crystal, space group, method, result
monoclinic Sr2LaNi4Ga2 intermetallic, C2/m, r2SCAN, ε_2^inter(3 eV) 9.0; ε_2^inter(5 eV) 5.0
V3Al, Pm-3n, r2SCAN, ε_2^inter(0.5 eV) 79; ε_2^inter(0.75 eV) 51; ε_2^inter(1 eV) 39; ε_2^inter(1.25 eV) 35; ε_2^inter(1.5 eV) 30; ε_2^inter(2 eV) 27
tetragonal Hf4IrAg intermetallic, P4/mmm, r2SCAN, ε_2^inter(3 eV) 17; ε_2^inter(5 eV) 10
LaNi2SbP, P4/nmm, r2SCAN, ε_2^inter(3 eV) 9.9; ε_2^inter(5 eV) 9.0